Simulation summary

HfTi2O6 (No. 60), temperature: 300 / DFT-r2SCAN / r2SCAN-BTE phonon thermal conductivity at 300 K, maximised over all directions: 2.85 W/m·K / isotropic average of the lattice thermal conductivity tensor at 300 K without isotopic disorder (phonon Boltzmann equation, r2SCAN meta-GGA): 2.33 W/m·K / four-phonon contribution to the total scattering rate of heat-carrying phonons at 300 K (BTE, r2SCAN): 10.0 % / r2SCAN BTE mean free path Λ50 at 50% thermal conductivity accumulation at 300 K: 2.5 nm / κL along a at 300 K (BTE, r2SCAN): 2.15 W/m·K / r2SCAN lattice thermal conductivity κL in the b direction at 300 K from the phonon Boltzmann equation: 1.91 W/m·K
NiB4O7 (No. 63) / r2SCAN+U / atomic volume: 7.5 Å3/atom
MoH2 (Fm-3m), spin-orbit: if heavy / r2SCAN with the coupling to phonons / γ (r2SCAN, with SOC correction if any): 5.36 mJ/(mol K²)
Ba2AlNbO6 (barium aluminum niobate) (No. 225), temperature: 300, grain: 20, mass of: Ba, mass: 87.6 / Boltzmann equation in r2SCAN, with Ba's mass set to 87.6 / average lattice thermal conductivity at 300 K (BTE, r2SCAN) with the atomic mass of one element changed: 8.66 W/m·K / maximum directional κL at 300 K from the r2SCAN phonon Boltzmann transport equation with one element's mass modified: 8.66 W/m·K / κ_lat along the lowest-conductivity axis (T = 300 K, BTE, r²SCAN, mass of one atomic species changed): 8.66 W/m·K / r2SCAN-BTE phonon thermal conductivity anisotropy factor (highest/lowest direction) at 300 K after changing the atomic mass of one element: 1.00 / mean phonon thermal conductivity of the isotopically pure crystal at 300 K from the Boltzmann transport equation in r2SCAN, with the mass of one element altered: 8.69 W/m·K / average frequency-normalised phonon broadening at 300 K from Boltzmann transport in r2SCAN with a modified mass for one element: 2.05 %